First-principles data

CSi3O8 (R3m) by PBEsol → volume 15 Å³/atom
trigonal MgCd2GeO4 (No. 156) by LDA (remark: doubtful: it includes the strain energy of another functional's geometry) → formation enthalpy -1.6 eV per atom
monoclinic MnZnSe2 (No. 8) by PBEsol → highest spin moment of any atom 3.971 μB
tetragonal In2NP (No. 115) by LDA → minimum optical phonon frequency ω_min at the Γ point (imaginary modes negative) 86.50 cm⁻¹
Bi2Te3, sheet by PET-OMat-S (machine-learned potential) (remark: without LO-TO splitting) → highest optical phonon frequency at Γ 137 cm⁻¹
IrNiGe2 (Pmn21), +1% biaxial strain in the (001) plane by PBEsol → unit cell dimension a 3.618 Å, unit-cell parameter b 5.385 Å, c 5.967 Å, D_calc 11.32 g/cm³, mean nearest-neighbour (NN) spacing 2.408 Å, distance from germanium to the closest atom in its first coordination shell 2.406 Å
monoclinic Ge3SnO8 (No. 10) by PBEsol → volume 10 Å³/atom
BiSbSeTe2 (C2/m), +0.8% biaxial strain in the (100) plane by rev-vdW-DF2 → volume 32 Å³/atom
hexagonal Zr4ZnAlC2 (No. 187) by PET-OMat-S (machine-learned potential) → G_VRH 64.49 GPa, Young's modulus (Voigt–Reuss–Hill average) 161.3 GPa, stiffness matrix element C11 226.0 GPa, stiffness matrix element C12 70.27 GPa, stiffness matrix element C13 54.14 GPa, stiffness matrix element C33 171.7 GPa
tetragonal WS3 (No. 130), at 6 GPa by PET-OMat-S (machine-learned potential) (remark: doubtful) → volume 21 Å³/atom
SnZr3Ge4 (P-43m) by MACE-MPA-0 (machine-learned potential) → formation enthalpy 0.3 eV per atom
tetragonal TaAs (No. 109), (110) biaxial strain, ε = -3% by PET-OMat-S (machine-learned potential) → minimum optical phonon frequency ω_min at the Γ point (imaginary modes negative) 128.5 cm⁻¹
GaGeSbSe4 (I-4m2), at 1.5 GPa by PW91 → density of states within about 0.2 eV of the Fermi energy 0.283 states/eV per atom
BiFeO3 (P4mm), +4.5% biaxial strain in the (001) plane, other dimensions held by rev-vdW-DF2 → mean nearest-neighbour (NN) spacing 2.018 Å, distance from iron to the closest atom in its first coordination shell 1.830 Å, longest center-to-vertex distance in the Fe coordination polyhedron 2.044 Å
orthorhombic In2PAs (No. 31) by PBE+D3(BJ) → minimum optical phonon frequency ω_min at the Γ point (imaginary modes negative) 54.14 cm⁻¹
orthorhombic Na2CuP (No. 63), uniaxial strain ε = +2.4% along [100] by PBEsol → theoretical minimum direct energy gap 0.740 eV